formula & space group & system & functional & largest shift of a host atom [Å] \\
\hline
Ca$_2$IrPt$_3$Al$_4$ & P$\bar{4}$m2 & neutral aluminum interstitial ($\mathrm{Al_{i}}$), 30-atom cell & DFT (r2SCAN) & 0.545 \\
CaF$_2$ (calcium difluoride) & Pnma & neutral hydrogen interstitial ($\mathrm{H_{i}}$), 24-atom cell & hybrid DFT (HSE06) & 0.219 \\
In3NPAs & Cm & neutral In vacancy (next to 2 N), 36-atom cell & DFT (PBEsol) & 1.073 \\
Fe$_3$Sn$_4$ & C2/m & neutral tin interstitial ($\mathrm{Sn_{i}}$), 28-atom cell & DFT (PBEsol) & 2.427 \\
SrCa$_2$PbTe$_4$ & P2/m & neutral hydrogen interstitial ($\mathrm{H_{i}}$), 32-atom cell & DFT (r2SCAN) & 0.201 \\
MgLaZn2In & I-4m2 & neutral Mg-on-Zn antisite, 25-atom cell & DFT (r2SCAN) & 0.112 \\
SrAg2Zn & R3m & neutral Ag interstitial, 32-atom cell & DFT (r2SCAN) & 0.651 \\
CdZn$_5$S$_6$ & R3 & neutral sulfur interstitial ($\mathrm{S_{i}}$), 24-atom cell & DFT (r2SCAN) & 1.004 \\
NaSrLaBr6 & P3 & neutral Sr interstitial, 27-atom cell & DFT (r2SCAN) & 2.279 \\
Sr$_8$In$_2$P & P$\bar{1}$ & neutral indium interstitial ($\mathrm{In_{i}}$), 33-atom cell & DFT (r2SCAN) & 0.163 \\
LiAs (lithium monoarsenide) & P2$_1$/c & neutral hydrogen interstitial ($\mathrm{H_{i}}$), 32-atom cell & DFT (PBEsol) & 0.326 \\
La$_3$LuO$_6$ & R$\bar{3}$ & neutral lutetium interstitial ($\mathrm{Lu_{i}}$), 40-atom cell & DFT (r2SCAN) & 0.622 \\
InGa2P3 & P3m1 & neutral H interstitial, 36-atom cell & DFT (r2SCAN) & 0.496 \\
HfPd$_9$Bi$_2$ & P4/mmm & neutral nitrogen interstitial ($\mathrm{N_{i}}$), 24-atom cell & DFT (r2SCAN) & 0.248 \\
In$_2$STe$_2$ & Fdd2 & neutral neon interstitial ($\mathrm{Ne_{i}}$), 30-atom cell & hybrid DFT (HSE06) & 0.290 \\
Sc$_5$InN$_6$ & Pmmm & neutral nitrogen interstitial ($\mathrm{N_{i}}$), 48-atom cell & DFT (r2SCAN) & 0.633 \\